Simulation summary

r²SCAN gives Y6RuO12 (space group R-3) a lattice constant a of 9.737 Å, a lattice constant c of 9.323 Å, a density of 5.378 g/cm³ and a mean distance to the nearest neighbour of 2.095 Å.